Calculated properties

With r2SCAN on HSE06 geometries, we obtain for the aluminum-nitrogen pair (AlHf–NO) in hafnium oxide (HfO₂) in Pca2₁ (charge +1, spin 1/2, on the O site with 3 Hf at a mean 2.10 Å, about C1 symmetry, nucleus: Hf with 7 O at 2.09 to 2.29 Å, 3.12 Å from the atom with the most spin) (remark: the electron may be partly the host's own; the isotropic part lacks core polarization) an isotropic ¹⁷⁷Hf hyperfine coupling a of 24.6 MHz and an axial ¹⁷⁷Hf hyperfine coupling b (A∥ = a + 2b) of 2.05 MHz.